First-principles data

crystal, theory, remark, result
Bi₂Te₂S/In2Se3-tet heterobilayer, r2SCAN+rVV10 with HSE06 band edges, -, Ec(Bi₂Te₂S) - Ec(In₂Se₃-tet) -1.065 eV
BiOBr/SnSe₂ heterobilayer, r2SCAN+rVV10 with HSE06 band edges, -, Ec(BiOBr) - Ec(SnSe₂) 0.125 eV
Bi₂Te₂Se/ZrS₃ heterobilayer, r2SCAN+rVV10 with HSE06 band edges, -, Ec(Bi₂Te₂Se) - Ec(ZrS₃) -0.488 eV
Bi₂Te₂S/Cu₂WS₄ heterobilayer, r2SCAN+rVV10 with HSE06 band edges, -, Ec(Bi₂Te₂S) - Ec(Cu₂WS₄) -1.177 eV
GeBi₂Te₄/GaS heterobilayer, r2SCAN+rVV10 with HSE06 band edges, -, Ec(GeBi₂Te₄) - Ec(GaS) -1.262 eV
PdS2 on PtSeTe, r2SCAN+rVV10 with HSE06 band edges, this method missed its lab check, Ec(PdS₂) - Ec(PtSeTe) -0.210 eV
PbI₂/ZrNI heterobilayer, r2SCAN+rVV10 with HSE06 band edges, -, Ec(PbI₂) - Ec(ZrNI) -0.116 eV
Bi₂Se₃/PbI₂ heterobilayer, r2SCAN+rVV10 with HSE06 band edges, -, Ec(Bi₂Se₃) - Ec(PbI₂) -1.141 eV
Bi₂Se₃/phosphorene heterobilayer, r2SCAN+rVV10 with HSE06 band edges, "unreliable, as it has next to no gap", Ec(Bi₂Se₃) - Ec(phosphorene) -1.619 eV
PtS₂/PbI₂ heterobilayer, r2SCAN+rVV10 with HSE06 band edges, -, Ec(PtS₂) - Ec(PbI₂) 0.067 eV
ZnPS₃/PbI₂ heterobilayer, r2SCAN+rVV10 with HSE06 band edges, -, Ec(ZnPS₃) - Ec(PbI₂) 0.981 eV
MoTeSe on PbI2, r2SCAN+rVV10 with HSE06 band edges, -, Ec(MoTeSe) - Ec(PbI₂) 0.159 eV
PbI2 on phosphorene, r2SCAN+rVV10 with HSE06 band edges, -, Ec(PbI₂) - Ec(phosphorene) -0.487 eV
W₀.₂₅Mo₀.₇₅Se₂/BiITe heterobilayer, r2SCAN+rVV10 with HSE06 band edges, -, Ec(Mo₀.₇₅W₀.₂₅Se₂) - Ec(BiITe) 0.982 eV
GaS/BiTeBr heterobilayer, r2SCAN+rVV10 with HSE06 band edges, -, Ec(GaS) - Ec(BiTeBr) 2.164 eV
Mo0.5W0.5Se2 on BiITe, r2SCAN+rVV10 with HSE06 band edges, -, Ec(Mo₀.₅W₀.₅Se₂) - Ec(BiITe) 1.054 eV
GaS/PbBi₂Te₄ heterobilayer, r2SCAN+rVV10 with HSE06 band edges, -, Ec(GaS) - Ec(PbBi₂Te₄) 1.543 eV
BiI₃/BiClTe heterobilayer, r2SCAN+rVV10 with HSE06 band edges, -, Ec(BiI₃) - Ec(BiClTe) -0.216 eV
Bi₂Te₃/SnS₂ heterobilayer, r2SCAN+rVV10 with HSE06 band edges, -, Ec(Bi₂Te₃) - Ec(SnS₂) -0.346 eV
ZrNI/Bi₂Te₂Se heterobilayer, r2SCAN+rVV10 with HSE06 band edges, -, Ec(ZrNI) - Ec(Bi₂Te₂Se) 0.849 eV
PbFI on BiClTe, r2SCAN+rVV10 with HSE06 band edges, -, Ec(PbFI) - Ec(BiClTe) 0.329 eV
BiOBr/BiTeCl heterobilayer, r2SCAN+rVV10 with HSE06 band edges, -, Ec(BiOBr) - Ec(BiTeCl) 0.955 eV
In2Se3-tet/Bi₂Te₃ heterobilayer, r2SCAN+rVV10 with HSE06 band edges, -, Ec(In₂Se₃-tet) - Ec(Bi₂Te₃) 1.139 eV
MoSi₂N₄/BiClTe heterobilayer, r2SCAN+rVV10 with HSE06 band edges, -, Ec(MoSi₂N₄) - Ec(BiClTe) 0.932 eV